Computed values

According to r²SCAN, a Zn atom (neighbours O at 1.90, 1.95, 2.03 and 2.05 Å; nearest metal In at 2.97 Å; 2.39 Å from the defect) at interstitial H (charge +1; as a hydroxyl; nearest metals Zn at 2.4 Å, Zn at 2.4 Å, In at 2.5 Å, Ga at 2.6 Å and Ga at 2.9 Å) in amorphous InGaZnO4 (cooled at 3 K/ps) (remark: such values missed their lab check; a learned potential made the glass; includes a lasting rearrangement of the glass) has an electric quadrupole interaction constant C_Q(⁶⁷Zn) of -20.1 MHz and a quadrupolar asymmetry parameter η<sub>Q</sub> of 0.37.

At the LAK on r²SCAN geometries level, a Zn atom (neighbours O at 1.98, 1.99, 1.99 and 2.04 Å; nearest metal Zn at 2.71 Å; 2.05 Å from the defect) at an O vacancy (charge +2; the missing O was bonded to 4 Zn; nearest metals Zn at 1.7 Å, Zn at 2.1 Å, Zn at 2.9 Å, Zn at 2.9 Å and Zn at 3.0 Å) in amorphous In-Zn oxide (In:Zn = 1:5) (remark: such values missed their lab check; a learned potential made the glass) shows an electric quadrupole interaction constant C_Q(⁶⁷Zn) of -12.2 MHz and a quadrupolar asymmetry parameter η<sub>Q</sub> of 0.66.

According to HSE06 on r²SCAN geometries, a Zn atom (bonded to 4 O; 3.59 Å from the defect) at an O vacancy (charge +2; the missing O was bonded to 4 Zn; nearest metals Zn at 2.4 Å, Zn at 2.5 Å, Zn at 2.6 Å, Zn at 2.6 Å and Zn at 3.3 Å) in amorphous indium-zinc oxide (1:3 In:Zn) (remark: such values missed their lab check; a learned potential made the glass; includes a lasting rearrangement of the glass) has an electric quadrupole interaction constant C_Q(⁶⁷Zn) of -28.0 MHz.

At the r²SCAN level, a Zn atom (bonded to 4 O at 1.96 to 2.01 Å) in amorphous In-Ga-Zn-O (In:Ga:Zn = 2:1:3) (defect-free, quenched sample 1) (remark: such values missed their lab check; a learned potential made the glass) shows an electric quadrupole interaction constant C_Q(⁶⁷Zn) of -10.5 MHz and a quadrupolar asymmetry parameter η<sub>Q</sub> of 0.68.

According to r²SCAN, a Zn atom (bonded to 4 O at 1.85 to 2.20 Å) in amorphous In-Ga-Zn oxide (In:Ga:Zn = 1:3:2) (defect-free, quenched sample 7) (remark: such values missed their lab check; a learned potential made the glass) has an electric quadrupole interaction constant C_Q(⁶⁷Zn) of 29.6 MHz and a quadrupolar asymmetry parameter η<sub>Q</sub> of 0.61.

At the r²SCAN level, a Zn atom (bonded to 4 O; 3.49 Å from the defect) at an O vacancy holding one H (charge -1; as H on metal; the missing O was bonded to 1 In and 3 Zn; nearest metals Ga at 1.5 Å, In at 1.8 Å, Zn at 2.5 Å, Zn at 2.6 Å and Zn at 3.3 Å) in amorphous In-Ga-Zn-O (In:Ga:Zn = 1:1:4) (remark: such values missed their lab check; a learned potential made the glass; metals trap two of the electrons, and in HSE06 such forms are almost never as stable as charge +1) shows an electric quadrupole interaction constant C_Q(⁶⁷Zn) of 13.8 MHz and a quadrupolar asymmetry parameter η<sub>Q</sub> of 0.40.

At the HSE06 on r²SCAN geometries level, a Zn atom (bonded to 5 O at 1.94 to 2.35 Å) in amorphous In-Ga-Zn oxide (In:Ga:Zn = 1:2:1) (defect-free, quenched sample 3) (remark: such values missed their lab check; a learned potential made the glass) shows an electric quadrupole interaction constant C_Q(⁶⁷Zn) of -18.4 MHz.

According to HSE06 on r²SCAN geometries, a Zn atom (bonded to 4 O; 2.52 Å from the defect) at interstitial H (charge +1; as a hydroxyl; nearest metals Zn at 2.5 Å, Zn at 2.5 Å, In at 2.8 Å, In at 2.9 Å and In at 3.1 Å) in amorphous indium-zinc oxide (1:1 In:Zn) (remark: such values missed their lab check; a learned potential made the glass) has an electric quadrupole interaction constant C_Q(⁶⁷Zn) of 25.7 MHz.

According to r²SCAN, a Zn atom (bonded to 4 O; 3.34 Å from the defect) at an O vacancy (charge 0; the missing O was bonded to 3 Ga; nearest metals Ga at 1.6 Å, Ga at 1.7 Å, Ga at 2.4 Å, Ga at 2.8 Å and Ga at 3.2 Å) in amorphous In-Ga-Zn oxide (In:Ga:Zn = 1:4:1) (remark: such values missed their lab check; a learned potential made the glass) has an electric quadrupole interaction constant C_Q(⁶⁷Zn) of 18.3 MHz and a quadrupolar asymmetry parameter η<sub>Q</sub> of 0.79.

At the r²SCAN level, a Zn atom (bonded to 4 O at 1.96 to 2.00 Å) (the highest in coupling of 3 such) in amorphous In-Zn oxide (In:Zn = 1:2) (defect-free, quenched sample 1) (remark: such values missed their lab check; a learned potential made the glass) shows an electric quadrupole interaction constant C_Q(⁶⁷Zn) of 22.8 MHz and a quadrupolar asymmetry parameter η<sub>Q</sub> of 0.53.

At the LAK on r²SCAN geometries level, a Zn atom (bonded to 4 O; 3.45 Å from the defect) at an O vacancy holding one H (charge -1; as H on metal; the missing O was bonded to 2 In, 1 Ga and 1 Zn; nearest metals In at 2.0 Å, Zn at 2.0 Å, Ga at 2.5 Å, In at 2.6 Å and Zn at 3.1 Å) in amorphous In-Ga-Zn-O (In:Ga:Zn = 1:3:6) (remark: such values missed their lab check; a learned potential made the glass; the structure isn't a minimum in HSE06; metals trap two of the electrons, and in HSE06 such forms are almost never as stable as charge +1; includes a lasting rearrangement of the glass) shows an electric quadrupole interaction constant C_Q(⁶⁷Zn) of 52.8 MHz.

At the r²SCAN with semicore states level, a Zn atom (bonded to 4 O at 1.92 to 2.02 Å) (the lower in coupling of 2 such) in amorphous gallium-zinc oxide (1:2 Ga:Zn) (defect-free, quenched sample 1) (remark: such values missed their lab check; a learned potential made the glass) shows an electric quadrupole interaction constant C_Q(⁶⁷Zn) of -14.3 MHz.

According to HSE06 on r²SCAN geometries, a Zn atom (bonded to 4 O at 1.88 to 2.38 Å) in amorphous indium-zinc oxide (5:1 In:Zn) (defect-free, quenched sample 1) (remark: such values missed their lab check; a learned potential made the glass) has an electric quadrupole interaction constant C_Q(⁶⁷Zn) of 41.1 MHz.

According to LAK on r²SCAN geometries, a Zn atom (bonded to 4 O at 1.91 to 2.05 Å) in amorphous gallium-zinc oxide (1:5 Ga:Zn) (defect-free, quenched sample 1) (remark: such values missed their lab check; a learned potential made the glass; the sign means little, as η is near 1) has an electric quadrupole interaction constant C_Q(⁶⁷Zn) of 23.1 MHz.

At the HSE06 on r²SCAN geometries level, a Zn atom (bonded to 4 O; 3.35 Å from the defect) at an O vacancy (charge 0; the missing O was bonded to 1 In, 1 Ga and 1 Zn; nearest metals Zn at 1.5 Å, Ga at 1.7 Å, In at 2.7 Å, Zn at 3.2 Å and Zn at 3.4 Å) in amorphous In-Ga-Zn-O (In:Ga:Zn = 5:1:6) (remark: such values missed their lab check; a learned potential made the glass; it may ionize in a larger cell) shows an electric quadrupole interaction constant C_Q(⁶⁷Zn) of 22.1 MHz.

At the r²SCAN level, a Zn atom (bonded to 4 O; 2.77 Å from the defect) at an O vacancy holding two H (charge +2; as one H on metal and a hydroxyl; the missing O was bonded to 3 In; nearest metals In at 2.1 Å, In at 2.5 Å, Zn at 2.8 Å, In at 2.9 Å and Zn at 3.4 Å) in amorphous In-Ga-Zn-O (In:Ga:Zn = 4:2:3) (remark: such values missed their lab check; a learned potential made the glass) shows an electric quadrupole interaction constant C_Q(⁶⁷Zn) of 29.7 MHz and a quadrupolar asymmetry parameter η<sub>Q</sub> of 0.30.